Computed values

[HISS] Si substituting for Ga near the a-HfO2/a-InGa3Zn2O8 interface, 3.0 Å into the amorphous InGa3Zn2O8 from interface 1 (remark: one site in one model; shallow levels aren't counted): stable charge across the gap of amorphous InGa3Zn2O8 = 1 e
[HISS] interstitial H near the interface of amorphous Al2O3 on amorphous InGa3Zn2O8, 1.5 Å into the amorphous InGa3Zn2O8 from interface 2, bonded to 1 O at charge +1, bonded to 1 Al + 1 Zn at charge -1 (remark: one site in one model; shallow levels aren't counted): stable charge across the gap of amorphous InGa3Zn2O8 = 1 e